According to HSE06 ΔSCF on r2SCAN geometries, Mg on C's site next to Mg on C's site in C in Fd-3m (charge -2, atom: C with 3 C at 1.48 to 1.59 Å and 2 Mg at 1.82 to 2.28 Å, 1.8 Å from the defect) (remark: such values missed their lab check; one k-point can split like atoms by about 0.3 eV) has a binding-energy shift of the C 1s photoemission peak from its position in the defect-free material of -3.78 eV.
At the PBEsol ΔSCF on HSE06 geometries level, a C atom (bonded to 1 C at 1.64 Å and 3 Si at 1.91 to 1.94 Å; 1.5 Å from the defect's centre; 1.3 Å into the 4H-SiC from the interface at the Si face (0001) of 4H-SiC) at a regular C-C bond with added NH (charge 0; 0.1 Å into the 4H-SiC from the interface at the Si face (0001) of 4H-SiC) in a stack of SiO2 on the polar faces of 4H-SiC (model 4) (remark: atoms' shifts narrowly missed their lab check; one small model of the interface; a bond of the stack has broken; the named bond stays whole, and another breaks) shows a C 1s core-level shift relative to the same atom in the defect-free structure of -0.09 eV, a C 1s ΔBE, initial-state part (with defect minus without, same atom) of -0.09 eV and a final-state (screening) contribution to the C 1s binding energy shift relative to the same atom in the defect-free structure of 0.00 eV.
According to PBEsol ΔSCF on r2SCAN+rVV10 geometries, a C atom (bonded to 3 H and C; one of 8 alike) of intact adsorbed Hf(OiPr)4 on amorphous SiO2 surface at a coverage of 4.1 OH per nm² (coverage = 0.34/nm2) (remark: not checked against measurements; one small patch, and a learned potential made the glass; the surface is metastable, as it has a lower form; at best metastable, as a reacted form is lower) has a core-level C 1s binding-energy shift (relative to C bonded to 3 H and C in gaseous Hf(OiPr)4) of -0.23 eV.
According to HSE06 ΔSCF on r2SCAN+rVV10 geometries, a C atom (in C6H6N; bonded to H and 2 C; one of 4 alike) of the adsorbed product of the step OH* + aniline → NHPh* + H2O on hydroxylated monoclinic ZrO2(-111), with 4.5 bridging OH per nm² (coverage 0.75 per nm²) (remark: not checked against measurements; the product may have lower forms) has a core-level C 1s binding-energy shift (relative to C bonded to H and 2 C in gaseous aniline, C-C 1.39 to 1.40 Å) of -1.09 eV.
At the r2SCAN ΔSCF on r2SCAN+rVV10 geometries level, a C atom (in C2F3O2; bonded to 3 F and C) of the adsorbed product of the step OH* + CF3COOH → O2CCF3* + H2O on (010)-oriented β-Ga2O3 with a hydroxylated surface (terminal OH: 5.8 × 10¹⁴ cm⁻², bridging OH: 5.8 × 10¹⁴ cm⁻²) (coverage = 0.73/nm2) (remark: not checked against measurements; the product may have lower forms) shows a ΔBE(C 1s) vs. C bonded to 3 F and C in CF3COOH(g) of -1.42 eV, an initial-state C 1s binding energy shift with respect to C bound to 3 F and another C in gaseous CF3COOH of -0.36 eV and a C 1s BE shift due to final-state effects (ref. C bound to 3 F and C in CF3COOH vapour) of -1.06 eV.
At the PBEsol ΔSCF on r2SCAN+rVV10 geometries level, a C atom (in C2H5O; bonded to 2 H, O and C) of reacted Si(OEt)4 (split into C6H15O3Si (on Hf and O) and C2H5O (on Hf)) on clean monoclinic HfO2(001) slab (coverage = 0.95/nm2) (remark: not checked against measurements; the surface is metastable, as it has a lower form; other products may be lower) shows a C 1s BE shift vs. the C bonded to C, O and 2 H in tetraethoxysilane vapour of -0.24 eV.
According to r2SCAN ΔSCF on r2SCAN+rVV10 geometries, a C atom (bonded to 3 H and C; 2.6 Å above the adsorbate-free surface's top heavy atom) of intact adsorbed Zr(NEtMe)4 on amorphous Al2O3 surface at a coverage of 7.2 OH per nm² (coverage = 0.45/nm2) (remark: not checked against measurements; one small patch, and a learned potential made the glass; the surface is metastable, as it has a lower form; at best metastable, as a reacted form is lower; a bond of the surface opens) has a C 1s BE shift relative to C bonded to 3 H and C in isolated gas-phase TEMAZ of -0.39 eV, an initial-state part of the C 1s shift (relative to C bonded to 3 H and C in gaseous Zr(NEtMe)4) of 0.19 eV and a final-state (screening) part of the C 1s shift (relative to C bonded to 3 H and C in gaseous Zr(NEtMe)4) of -0.58 eV.
According to RPBE ΔSCF on r2SCAN+rVV10 geometries, a C atom (in C2H6Al; bonded to 3 H and Al) of the adsorbed product of the step AlHMe2 → AlMe2* + H* on bare (111)-oriented iridium surface (coverage = 0.98/nm2) (remark: not checked against measurements; the product may have lower forms) has a core-level C 1s binding-energy shift (relative to C bonded to 3 H and Al in gaseous AlHMe2, after adding the adsorbate-free surface's work function) of -0.93 eV.
At the PBEsol ΔSCF on r2SCAN+rVV10 geometries level, a C atom (bonded to 2 H, C and Zn, and to W of the surface) of intact adsorbed ZnEt2 on bare (110)-oriented tungsten surface (coverage = 0.88/nm2) (remark: not checked against measurements; at best metastable, as a reacted form is lower) shows a core-level C 1s binding-energy shift (relative to C bonded to 2 H, C and Zn in gaseous ZnEt2, after adding the adsorbate-free surface's work function) of -0.82 eV.
According to PBEsol ΔSCF on r2SCAN+rVV10 geometries, a C atom (in C9H17N2Zr; bonded to 3 H and N; one of 4 alike) of the adsorbed product of the step O-H* + ZrCp(NMe2)3 → O-Zr(C5H5)(NMe2)2* + HNMe2 on Ge(100)-2×1 surface saturated with H–Ge–Ge–OH dimers, all oriented the same way within a row (coverage = 0.78/nm2) (remark: not checked against measurements; the product may have lower forms) has a C 1s core-level shift relative to C bonded to 3 H and N in gas-phase ZrCp(NMe2)3 of -0.98 eV.
According to RPBE ΔSCF on r2SCAN+rVV10 geometries, a C atom (bonded to O and Co; one of 2 alike) of intact adsorbed Co2(CO)8 on bare (111)-oriented copper surface (coverage = 1.14/nm2) (remark: not checked against measurements; at best metastable, as a reacted form is lower; a charge-transfer final state, so the main line may lie higher) has a core-level C 1s binding-energy shift (relative to C bonded to O and Co in gaseous Co2(CO)8, a mean over 6 such atoms, after adding the adsorbate-free surface's work function) of -2.35 eV.
At the RPBE ΔSCF on r2SCAN+rVV10 geometries level, a C atom (bonded to H, 2 C and Hf; one of 5 alike) of intact adsorbed HfCp(NMe2)3 on Ru(0001)-p(2×2)-O (θ = 1/4, hcp sites) (coverage = 0.99/nm2) (remark: not checked against measurements) shows a core-level C 1s binding-energy shift (relative to C bonded to H, 2 C and Hf in gaseous HfCp(NMe2)3, after adding the adsorbate-free surface's work function) of -0.25 eV.
According to PBEsol ΔSCF on r2SCAN+rVV10 geometries, a C atom (in C2H5; bonded to 2 H and C, and to Si of the surface; one of 2 alike) of reacted GaEt3 (split into C2H5Ga (on N) and 2 × C2H5 (on Si)) on bare (0001)-oriented β-Si3N4 surface (coverage = 0.67/nm2) (remark: not checked against measurements; the surface is metastable, as it has a lower form; other products may be lower) has a C 1s binding energy shift referenced to C bonded to 2 H, C and Ga in gaseous triethylgallium of -0.37 eV.
According to r2SCAN ΔSCF on r2SCAN+rVV10 geometries, a C atom (bonded to 2 H, C and S) of intact adsorbed EtSH on bare zinc-blende ZnS(110) (coverage = 0.82/nm2) (remark: not checked against measurements) has a C 1s binding energy shift referenced to C bonded to 2 H, C and S in gaseous ethanethiol of -0.42 eV, an initial-state part of the C 1s shift (relative to C bonded to 2 H, C and S in gaseous EtSH) of 1.08 eV and a final-state (screening) part of the C 1s shift (relative to C bonded to 2 H, C and S in gaseous EtSH) of -1.50 eV.
At the r2SCAN ΔSCF on r2SCAN+rVV10 geometries level, a C atom (bonded to 3 H and C; one of 2 alike) of intact adsorbed AlMe2(OiPr) on bare MgO(100) (coverage 0.71 per nm²) (remark: not checked against measurements) shows a C 1s binding energy shift relative to C bonded to 3 H and C in gas-phase AlMe2(OiPr) of -0.99 eV, an initial-state part of the C 1s shift (relative to C bonded to 3 H and C in gaseous AlMe2(OiPr)) of -0.07 eV and a final-state (screening) contribution to the C 1s core-level binding-energy shift relative to C bonded to 3 H and C in gaseous AlMe2(OiPr) of -0.92 eV.
At the PBEsol ΔSCF on r2SCAN+rVV10 geometries level, a C atom (in C11H10Co2O5; bonded to O and Co; one of 4 alike) of the adsorbed product of the step CCTBA → CO* + C11H10Co2O5* (CCTBA dissociates at its Co-C bond) on bare TiN(100) (coverage 0.86 per nm²) (remark: not checked against measurements; the product may have lower forms) shows a core-level C 1s binding-energy shift (relative to C bonded to O and Co in gaseous CCTBA, a mean over 6 such atoms, after adding the adsorbate-free surface's work function) of -4.26 eV.
At the HSE06 ΔSCF on r2SCAN geometries level, Al on Si's site next to interstitial C in 4H-SiC in P63mc (4H polytype, charge -1, on the Si site with 4 C at 1.88 to 1.89 Å and the C site with 4 Si at 1.88 to 1.90 Å, atom: C with 1 C at 1.34 Å, 2 Si at 1.78 to 1.87 Å and 1 Al at 2.12 Å, part of the defect) (remark: such values missed their lab check) shows a C 1s XPS chemical shift vs. the mean of all carbon sites in the defect-free crystal of -0.51 eV.
According to PBEsol ΔSCF on r2SCAN+rVV10 geometries, a C atom (bonded to H and 2 C; C-C 1.34 to 1.48 Å; one of 2 alike) of intact adsorbed aniline on bare Si(111), with adatoms and rest atoms (2×2) (coverage = 0.65/nm2) (remark: not checked against measurements; the real surface's full reconstruction is left out; less sure, as electrons probably drifted into a level that the hole pulls down) has a carbon 1s core-level binding-energy shift relative to C bonded to H and 2 C in gaseous aniline, a mean over 2 such atoms of -1.05 eV.
According to PBEsol ΔSCF on r2SCAN+rVV10 geometries, a C atom (bonded to 3 H and N; one of 8 alike) of intact adsorbed Zr(NMe2)4 on InGaZnO4 (amorphous, bare surface) (coverage = 0.86/nm2) (remark: not checked against measurements; one small patch, and a learned potential made the glass; partly dissociated, with a bond stretched by over 18%) has a C 1s core-level shift (CLS) vs. gas-phase Zr(NMe2)4 C bonded to 3 H and N, mean of 8 alike atoms of 0.30 eV.
According to r2SCAN ΔSCF on r2SCAN+rVV10 geometries, a C atom (bonded to N and 2 C; one of 2 alike) of intact adsorbed benzotriazole on distorted cubic TaN(100) without adsorbates (coverage = 0.65/nm2) (remark: not checked against measurements; the thin slab distorts; the surface is metastable, as it has a lower form; the slab is probably too thin, so it may be 0.4 eV off) has a core-level C 1s binding-energy shift (relative to C bonded to N and 2 C in gaseous benzotriazole, a mean over 2 such atoms, after adding the adsorbate-free surface's work function) of -2.35 eV, an initial-state part of the C 1s shift (relative to C bonded to N and 2 C in gaseous benzotriazole, a mean over 2 such atoms, after adding the adsorbate-free surface's work function) of 0.00 eV and a final-state (screening) part of the C 1s shift (relative to C bonded to N and 2 C in gaseous benzotriazole, a mean over 2 such atoms, after adding the adsorbate-free surface's work function) of -2.35 eV.
At the PBEsol ΔSCF on r2SCAN+rVV10 geometries level, a C atom (bonded to 3 H and Ga, and to Al of the surface; C-Ga 2.00 Å, C-surface Al 2.13 Å) of intact adsorbed GaMe3 on F/AlN(0001) at θ = 0.75 F per surface Al (coverage = 1.00/nm2) (remark: not checked against measurements; the slab has an unscreened polarization field; at best metastable, as a reacted form is lower; a bond of the surface opens) shows a chemical shift ΔEb of the C 1s core level relative to C with 3 H and one Ga as bonded neighbours in an isolated Ga(CH3)3 molecule of 0.63 eV.